Q: What does PET-OMat-S (machine-learned potential) give for the gold indium oxide AuInO2 (#194)?
A: The volume per atom is 15.4 Å³ per atom.